DFT results

According to PBE+U, orthorhombic CsF6NiPt in #74 has a formation energy of -2.18 eV atom⁻¹.

At the LAK level, Ta3Ga in Cmmm shows a formation energy of -0.11 eV atom⁻¹.

At the revTPSS level, hexagonal AlC2Ta3 in #194 (remark: doubtful: it includes the strain energy of another functional's geometry) shows a formation energy of -0.67 eV atom⁻¹.

According to SevenNet-0 (machine-learned potential), double perovskite AgAsCl6Cs2 in #225 has a formation energy of -1.28 eV atom⁻¹.

According to r²SCAN, hexagonal Co2Cu in #187 (remark: doubtful: it includes the strain energy of another functional's geometry) has a formation energy of 0.08 eV atom⁻¹.

At the GGA-PBE level, monoclinic AlGaO3 in #8 shows a formation energy of -2.41 eV atom⁻¹.

According to DFT-LDA, orthorhombic ordered W0.25Mo0.75S2 in #25 (remark: doubtful: it includes the strain energy of another functional's geometry) has a formation energy of -1.14 eV atom⁻¹.

At the PBE+D3(BJ) level, rhombohedral GaScSe2Te in #160 shows a formation energy of -0.87 eV atom⁻¹.

According to GGA-PBEsol, ScHf5 in P-62m has a formation energy of -0.01 eV atom⁻¹.

At the DFT-LDA level, orthorhombic H2SiSnV2 in #25 (remark: doubtful: it includes the strain energy of another functional's geometry) shows a formation energy of -0.20 eV atom⁻¹.

According to GGA-PBE, orthorhombic MoO5V in #38 has a formation energy of -2.04 eV atom⁻¹.

According to LAK, tetragonal HfO6Sr2Zr in #123 (remark: doubtful: it includes the strain energy of another functional's geometry) has a formation energy of -3.68 eV atom⁻¹.